Simulation summary

When GaInSn2Sr3 (Imm2) is calculated with r2SCAN meta-GGA, the B0 is 38 GPa.

When Os3Sn7 (Im-3m) is calculated with r2SCAN meta-GGA, the B0 is 133 GPa.

When TiTaNb6 (Amm2) is calculated with r2SCAN meta-GGA, the B0 is 168 GPa.

We ran r2SCAN meta-GGA on AlPb3Zr5 (P63/mcm) and found that its B0 is 106 GPa.

When Al3Ca3PdSi2 (P-62m) is calculated with r2SCAN meta-GGA, the B0 is 75 GPa.

We ran r2SCAN meta-GGA on YPd7Ge2 (I4/mmm) and found that its B0 is 147 GPa.

We ran r2SCAN meta-GGA on LaCdPO (R-3m) and found that its B0 is 85 GPa.

When MgPt(BO3)2 (R-3) is calculated with r2SCAN meta-GGA, the B0 is 165 GPa.

When SrIr4Ga2Ge4 (I-42m) is calculated with r2SCAN meta-GGA, the B0 is 152 GPa.

When Nb2W3 (I4/mmm) is calculated with r2SCAN meta-GGA, the B0 is 257 GPa.

We ran r2SCAN+rVV10 on BP2Rb3 (C2/c) and found that its B0 is 20 GPa.

When β-AuTi3 (Pm-3n) is calculated with r2SCAN meta-GGA, the B0 is 147 GPa.